Computed values

Lu2RuCu3Si4 in P-4m2
functional: DFT-r2SCAN
proportion of the positive part of the thermal expansion coefficient α at 300 K cancelled by phonons with Grüneisen parameter γ < 0, from the r2SCAN functional: 0.00 %
mean linear thermal expansion coefficient at 300 K within the full quasi-harmonic approximation (r2SCAN): 11.4 ppm/K
mean (∂P/∂T)_V (300–1000 K, r2SCAN): 4.77 MPa/K